First-principles data

crystal	space group	case	theory	remark	result
alpha-quartz SiO2	P3221	Ge on Si's site next to interstitial H, charge 0, spin 1/2, about C1 symmetry, nucleus: O with 2 Si at 1.61 to 1.62 Å, 3.25 Å from the atom with the most spin	hybrid DFT (HSE06)	this charge is never the stable one	net p spin on the atom (in its PAW sphere) 0.005 electrons
2H-stacked MoSe2 (P63/mmc) in which niobium substitutes for 2% of the molybdenum atoms (impurity density 3.2×10²⁰ cm⁻³)	-	layered bulk, periodic dopants (q = 0), undoped r2SCAN+rVV10 cell, w/o SOC	LAK on r2SCAN+rVV10 geometries	not checked against measurements	theoretical band gap of the undoped host 1.063 eV
Ruddlesden-Popper phase Ba3Ti2O7	-	monodomain I4/mmm phase under (001) epitaxial strain of -2%, referred to ideal Ruddlesden-Popper axes a ≤ b, fixed-strain response at 0 K	DFT (PBEsol)	the same calculation in r2SCAN+rVV10 missed its lab check	permittivity between fields of ±1 MV/cm (normal to the film) 35.9; polarization induced by 1 MV/cm (normal to the film) 3.09 μC/cm²; energy density stored at 1 MV/cm (normal to the film) 1.55 J/cm³
gaseous P(SH)	-	name: (sulfanyl)phosphorus	binary-encounter-Bethe (BEB) theory on Hartree-Fock orbitals with an ωB97M-V threshold	not checked against measurements; a ground state's spin is unsure	peak total electron-impact ionization cross section 7.74 Å²; electron energy at the peak of the ionization cross section 58 eV
[Ru(NH3)4(H2O)2]²⁺(aq)	-	octahedral coordination, spin singlet	B3LYP-D4/C-PCM with no outer waters	-	shortest bond length from Ru to ammonia 2.108 Å; longest bond length from Ru to ammonia 2.146 Å; bond length from Ru to water 2.204 Å
the fifth transition state in the aqueous cleavage of the Si-N bond of Si(OSiH3)2(NH2)-NHSiH3 (a cluster model of silicon oxynitride) by HF2⁻	-	3 further explicit waters, etchant at 1 mol/L, associative path; at this point: Si-N breaks	B3LYP-D4/C-PCM	-	Si-N distance (bond to the leaving group) 2.718 Å; magnitude of the imaginary frequency 71 cm-1
H/Si(111) at a coverage of one H on every top-layer Si atom	-	etch step (*Si)GeHCl2 + HCl(g) → *SiH + GeHCl3(g) (HCl breaking the last Ge-Si back bond), 1.15 nm² supercell	transition-state theory on HSE06-D3(BJ)//r2SCAN+rVV10 with a CCSD(T) cluster correction	r2SCAN+rVV10 missed its lab check on barriers	log10 of the rate of crossing the barrier in s⁻¹ (from the gas at 1 Torr, per free site, 25 °C) -31.8; log10 of the rate of crossing the barrier in s⁻¹ (from the gas at 1 Torr, per free site, 250 °C) -17.0; log10 of the rate of crossing the barrier in s⁻¹ (from the gas at 1 Torr, per free site, 600 °C) -9.0; log10 of the rate constant of crossing the barrier in s⁻¹ (from the adsorbed state, 25 °C) -26.1; log10 of the rate constant of crossing the barrier in s⁻¹ (from the adsorbed state, 250 °C) -10.0
monoclinic HfO2	P21/c	In atom occupying a Hf lattice site (InHf), at the chemical-potential limit giving the lowest formation energy, Δμ(In) = -2.98 eV, Δμ(Hf) = -9.21 eV (elemental references)	r2SCAN with HSE06 band edges	the defect may not keep this charge in a larger cell; not checked against measurements	formation energy with Fermi level at valence band top (charge -2) 9.02 eV
cubic Ge	Fd-3m	isotropic in-plane tensile strain, (111) orientation, out-of-plane lattice spacing optimized	DFT (r2SCAN)	-	in-plane normal stress (along [1-10], at the highest stress, positive in tension) 12.7 GPa; in-plane normal stress (perpendicular to [1-10] in the plane, at the highest stress, positive in tension) 12.7 GPa; shortest Ge-Ge distance (among the unstrained crystal's neighbours, at the highest stress) 2.48 Å; longest Ge-Ge distance (among the unstrained crystal's neighbours, at the highest stress) 2.81 Å
amorphous InGaZnO_x (In/Ga/Zn molar ratio 5/1/6)	-	O atom (bonded to 2 In and 2 Zn; 2.84 Å from the defect) at an O vacancy holding two H (charge +2; as one H on metal and a hydroxyl; the missing O was bonded to 3 In; nearest metals In at 2.0 Å, In at 2.3 Å, In at 2.6 Å, In at 2.9 Å and In at 3.3 Å)	DFT (r2SCAN)	not checked against measurements; a learned potential made the glass; without the cell's charged background, about 0.2 eV higher per unit of positive charge; with the core hole its sign may differ	initial-state O 1s binding-energy shift (relative to its element's mean in the defect-free film) 0.05 eV; initial-state O 1s binding-energy shift (relative to the same atom without the defect) 0.04 eV
C15 KBi2	-	cell and coordinates from the r²SCAN meta-GGA	r2SCAN + Boltzmann transport with a constant relaxation time	this method missed its lab check on Hall coefficients for a constant mean free path; without dispersion, so weakly bound layers or chains may lie too far apart	ordinary weak-field Hall coefficient at 295 K (negative if electron-like) -0.836 ×10⁻¹⁰ m³/C
reaction Al(N(CH3)2)* → Al* + N(CH3)2* on Al-terminated θ-CuAl2(001)	-	-	rev-vdW-DF2	-	Al-N distance in the transition state (breaking bond) 3.24 Å; magnitude of the transition state's imaginary frequency (rigid slab) 50 cm-1; net Bader charge on the adsorbate in the transition state -0.60 e; zero-point correction to the forward barrier -0.05 eV